First-principles data

Within PBEsol, a (11-20)-oriented surface of hexagonal Cu2GaBi [P-6m2] (d_slab = 8.1 Å) is found to have a density of states within about 0.2 eV of the Fermi energy of 0.540 states/eV per atom.
cubic Si4GeC3 [P-43m] was studied in PBE, where its aggregate shear-wave velocity V_S equals 5.539 km s⁻¹ and its Debye temperature from elastic wave velocities equals 778.1 K.
Within LDA, orthorhombic Sb2SeS2 [Pnma] (remark: doubtful: it includes the strain energy of another functional's geometry) is found to have an energy relative to the composition-weighted average of Sb2Se3 and Sb2S3 in their Pnma forms of 0.735 meV/atom.
Sn substituting for Ga in GaAl7 [Cmmm] (1 in 4) was studied in PBE, where its density of states within about 0.4 eV of the Fermi energy equals 0.387 states/eV per atom.
ZrW6 [Fmmm] was studied in PBEsol, where its average volume per atom equals 16.3 A^3/atom.
monoclinic GaAl3B2N6 [Cm] was studied in PBE, where its length of lattice vector a equals 10.95 Å, its b-axis length equals 2.953 Å, its lattice parameter c equals 6.996 Å, its volumetric mass density equals 3.879 g/cc, its average distance from each atom to its closest neighbor equals 1.719 Å and its β (conventional cell) equals 104.2 °.
orthorhombic CuZnO2 [Pmma] was studied in PET-MAD-S 1.6 (machine-learned potential) (remark: doubtful: it relaxed to a cell whose proportions differ from the given one's by over 8%), where its average volume per atom equals 12.0 A^3/atom.
Within PBE, a (10-10)-oriented surface of trigonal Al2GaB3N3P3 [P31m] (d_slab = 4.8 Å) is found to have a CBM depth below vacuum of 3.94 eV.